1. the gas-phase reaction TaF4(OiPr) → TaHF4 + Me2CO: PBE0-D3(BJ)//ωB97M-V (remark: not checked against measurements; the saddle lies below the separated products) ΔH‡ (298 K), one step 164.2 kJ mol⁻¹
2. the gas-phase silylation Nb(CH3)3Cl2 + SiH4 → Nb(SiH3)(CH3)3Cl + HCl: CCSD(T)//ωB97X-D3(BJ) (remark: not checked against measurements; its basis overbinds saddles with such heavy atoms, so the barrier is probably too low) activation enthalpy ΔH‡ at 298 K for the singlet pathway from isolated reactants 170.0 kJ mol⁻¹
3. gas-phase reaction Al(N(CH3)2)2(MeCp) → Al(cyclo[C(CH2)CHCHCHCH])(N(CH3)2) + HN(CH3)2: ωB97M-V//PBE0-D3(BJ) (remark: this method missed its lab check on main-group barriers; the saddle lies below the separated products) enthalpy of activation at 298 K for a single step 143.5 kJ mol⁻¹
4. gas-phase ligand exchange SiH3N(CH3)2 + AlH3 → SiH4 + AlH2(N(CH3)2): PW6B95-D3(BJ)//ωB97X-D3(BJ) (remark: not checked against measurements) activation enthalpy ΔH‡ at 298 K for the singlet pathway from isolated reactants -51.7 kJ mol⁻¹
5. gas-phase reaction Al(nBu)Cl2 → AlHCl2 + C4H8, C4H8: 1-butene: PBE0-D3(BJ) (remark: the same calculation in ωB97M-V missed its lab check; the saddle lies below the separated products) ΔH‡ (298 K), one step 132.6 kJ mol⁻¹, activation entropy ΔS‡ at T = 298 K and p = 1 bar for a single step -6 J/(mol K)
6. the gas-phase reaction AlH2(OiPr) → AlH + iPrOH: ωB97M(2)//PBE0-D3(BJ) (remark: not checked against measurements) ΔH‡ (298 K), one step 299.4 kJ mol⁻¹
7. the gas-phase reaction Ti(NiPr2)(OMe)3 → TiH(OMe)3 + iPrN=CMe2: PBE0-D3(BJ) (remark: not checked against measurements) ΔH‡ (298 K), one step 176.1 kJ mol⁻¹, activation entropy ΔS‡ at T = 298 K and p = 1 bar for a single step -24 J/(mol K)
8. gas-phase reaction SiCl4 + NH3 → SiCl3(NH2) + HCl: CCSD(T)//PBE0-D3(BJ) (remark: not checked against measurements; the barrier from the reactants' complex may be much higher) enthalpy of activation, ΔH‡, at T = 298 K for a single step, with separated reactants as the zero of enthalpy 78.4 kJ mol⁻¹
9. gas-phase reaction CoCp(CO)2 + Si(OH)4 → Co(OSi(OH)3)(CO)2 + CpH, second reactant: a molecular model of a silanol, in a model with no Si-H; surface modeled: silica: r²SCAN-D4//ωB97X-D3(BJ) (remark: not checked against measurements; the saddle lies below the separated products) Δ‡H at 298 K (triplet PES, referenced to separated reactants) 115.4 kJ mol⁻¹
10. gas-phase reaction HfCl4 + Si(NH2)4 → Hf(NH2)Cl3 + SiCl(NH2)3, second reactant: a molecular model of an amino group; surface modeled: silicon nitride: PW6B95-D3(BJ)//ωB97X-D3(BJ) (remark: not checked against measurements; the saddle lies below the separated products; another of the model's groups binds in the highest saddle, which may lie too low) activation enthalpy ΔH‡ at 298 K for the singlet pathway from isolated reactants -30.5 kJ mol⁻¹
11. the gas-phase reaction Al(CH2CHCH2)(N(CH3)2)2 → Al(N(CH3)2) + CH3N(CH3)CH2CHCH2: CCSD(T)//PBE0-D3(BJ) (remark: the same calculation in ωB97M-V missed its lab check on main-group barriers; the saddle lies below the separated products) enthalpy of activation at 298 K for a single step 176.7 kJ mol⁻¹
12. gas-phase reaction Ni(CH2CHCH2)2 → Ni + CH2CHCH2CH2CHCH2: r²SCAN-D4//PBE0-D3(BJ) (remark: the same calculation in ωB97M-V missed its lab check on main-group barriers; the saddle lies below the separated products; the products need a change of spin) enthalpy of activation at 298 K for a single step 131.7 kJ mol⁻¹